DFT results

Formula & Space group & Case & Method & Remark & Result \\
\hline
monoclinic RhAsTe (010) surface & P21/c & 9.3 Å film & PBEsol & - & D(E) averaged from about 0.2 eV below to about 0.2 eV above E_F 0.468 states/eV per atom \\
Cr4Ga & I4/m & (101) surface, 7.9 Å film & r2SCAN & - & D(E) averaged from about 0.2 eV below to about 0.2 eV above E_F 0.681 states/eV per atom \\
AuCu3-type Tl3Y & - & - & PBEsol & - & D(E) averaged from about 0.2 eV below to about 0.2 eV above E_F 0.457 states/eV per atom; ⟨v_F⟩ 7.188 10⁵ m/s \\
Au3Pt & - & (110)-oriented film, about 8 Å thick ({100} on the underlying cubic axes), with Fe for the outermost Au & PBEsol & - & D(E) averaged from about 0.2 eV below to about 0.2 eV above E_F 1.091 states/eV per atom; spin polarisation of the electronic states near the Fermi level -72.88 %; largest local magnetic moment (spin contribution) 3.123 μB \\
orthorhombic Pt2Mo & Immm & - & v2-sregTM & - & D(E) averaged from about 0.2 eV below to about 0.2 eV above E_F 0.629 states/eV per atom; ⟨v_F⟩ 5.159 10⁵ m/s \\
rhombohedral BiSnAg (11-20) surface & R-3m & 9.0 Å film & PBEsol & - & D(E) averaged from about 0.2 eV below to about 0.2 eV above E_F 0.495 states/eV per atom \\
tetragonal Zr3HfCN3 (110) surface & P4mm & 11.4 Å film & rev-vdW-DF2 & doubtful & D(E) averaged from about 0.2 eV below to about 0.2 eV above E_F 0.351 states/eV per atom \\
tetragonal Fe2CaSiP & I4mm & - & LDA+SOC & - & D(E) averaged from about 0.2 eV below to about 0.2 eV above E_F 0.800 states/eV per atom \\
tetragonal Al5CoTaTi3 & P4mm & - & r2SCAN & - & D(E) averaged from about 0.2 eV below to about 0.2 eV above E_F 0.661 states/eV per atom \\
SrCa3Cu4 & P3m1 & (11-20) surface, 8.3 Å film & HISS & doubtful & D(E) averaged from about 0.2 eV below to about 0.2 eV above E_F 0.506 states/eV per atom \\
tetragonal Ni4Rh (110) surface & I4/mmm & 7.2 Å film & PBEsol & - & D(E) averaged from about 0.2 eV below to about 0.2 eV above E_F 1.707 states/eV per atom; spin polarisation of the electronic states near the Fermi level -59.58 %; largest local magnetic moment (spin contribution) 0.855 μB \\
trigonal TaSeTe & P3m1 & atomically thin sheet, 2 layers & TM & - & D(E) averaged from about 0.2 eV below to about 0.2 eV above E_F 0.665 states/eV per atom \\